Compound, Space group, Theory, Remark, Result
orthorhombic MoW2Rh5, Amm2, r2SCAN meta-GGA, -, "density of states N(E) averaged over approximately E_F ± 0.4 eV 0.731 states/eV per atom; maximum phonon frequency at Γ (simulation cell) 251.7 cm^-1; energy of mixing ΔE_mix (reference states: Mo3Rh5 and W3Rh5, both in space group Amm2) -6.873 meV/atom"
cubic V3Mo, Fm-3m, GGA-PBEsol, -, "density of states N(E) averaged over approximately E_F ± 0.4 eV 1.366 states/eV per atom; maximum phonon frequency at Γ (simulation cell) 287.9 cm^-1; mixing enthalpy (reference states: Mo and V, both in space group Im-3m) -63.62 meV/atom"
tetragonal LuScZnIn, I4/mmm, HSE12s, -, "density of states N(E) averaged over approximately E_F ± 0.4 eV 0.507 states/eV per atom; energy of mixing ΔE_mix (reference states: Sc2ZnIn and Lu2ZnIn, both in space group P4/mmm) 9.429 meV/atom"
orthorhombic Nb2Co3Rh3, Fmmm, HSE06 hybrid DFT, -, "density of states N(E) averaged over approximately E_F ± 0.4 eV 0.413 states/eV per atom; energy of mixing ΔE_mix (reference states: NbRh3 and NbCo3, both in space group Pm-3m) 38.72 meV/atom"
orthorhombic Ba4Pd2CuAuP4, Imm2, r2SCAN meta-GGA, -, "density of states N(E) averaged over approximately E_F ± 0.4 eV 0.280 states/eV per atom; maximum phonon frequency at Γ (simulation cell) 281.1 cm^-1; energy of mixing ΔE_mix (reference states: Ba2PdCuP2 and Ba2PdAuP2, both in space group P-6m2) -1.723 meV/atom"
tetragonal ordered Ru2NiAl0.5Ga2.5, I4mm, vdW-DF, -, density of states N(E) averaged over approximately E_F ± 0.4 eV 0.563 states/eV per atom
hexagonal SrAu2Al3, P6/mmm, PBEsol+D3(BJ), -, density of states N(E) averaged over approximately E_F ± 0.4 eV 0.348 states/eV per atom
rhombohedral NbV2S3, R32, TM, -, "density of states N(E) averaged over approximately E_F ± 0.4 eV 0.753 states/eV per atom; energy of mixing ΔE_mix (reference states: NbS and VS, both in space group P-6m2) 23.22 meV/atom"
orthorhombic WTa3, Immm, SG4, -, density of states N(E) averaged over approximately E_F ± 0.4 eV 1.055 states/eV per atom
Ba2Ag2S3O, Fmmm, HSE06 hybrid DFT, -, density of states N(E) averaged over approximately E_F ± 0.4 eV 0.214 states/eV per atom; Hill-averaged shear modulus G_H 28.69 GPa; VRH-averaged elastic modulus E 73.51 GPa; maximum phonon frequency at Γ (simulation cell) 360.6 cm^-1; polycrystalline Poisson's ratio ν (Hill average) 0.281; longitudinal sound speed in the polycrystalline material 4.253 km/s
monoclinic Mg2RuInGa2, C2/m, DFT-LDA, -, density of states N(E) averaged over approximately E_F ± 0.4 eV 0.426 states/eV per atom
trigonal Sc5FeS6, P-31m, rev-vdW-DF2, not the ground state, density of states N(E) averaged over approximately E_F ± 0.4 eV 0.568 states/eV per atom; spin polarization P close to the Fermi level -26.79 %; maximum local spin moment 2.368 μ_B